Calculated properties

Calculations on an In atom (bonded to 5 O at 2.05 to 2.29 Å) in underdense amorphous InGaZnO₄ of density 4.75 g/cm³ (pristine structure from quench run 4) with HSE06 on r²SCAN geometries (remark: such values missed their lab check, which had only other elements; a learned potential made the glass) yield a ¹¹⁵In C_Q of 378 MHz.
Calculations on an In atom (with a share of the trapped electrons; neighbours O at 2.07, 2.12, 2.20, 2.39 and 2.51 Å; nearest metal In at 2.87 Å; 1.84 Å from the defect) at an O vacancy (charge 0; the missing O was bonded to 4 In; nearest metals In at 1.6 Å, In at 1.8 Å, In at 2.2 Å, In at 2.5 Å and In at 3.6 Å) in am-In₂O₃ with r²SCAN (remark: such values missed their lab check, which had only other elements; a learned potential made the glass) yield a ¹¹⁵In C_Q of -239 MHz and an EFG tensor asymmetry of 0.45.